{"compound": "HCOOH* → COOH* + H* on Ru(0001) precovered with 5.9 Cl/nm²", "system": "A = 1.02 nm²", "method": "r2SCAN+rVV10//rev-vdW-DF2", "remark": "the same calculation in rev-vdW-DF2 missed its lab check on clean surfaces' barriers; any barrier to entering the layer is left out", "transition-state energy relative to the gas-phase reactant [eV]": -0.27}